rubidium palladium hydride Rb2PdH6 (space group Fm-3m) by DFT (r2SCAN) → formation energy -0.28 eV/atom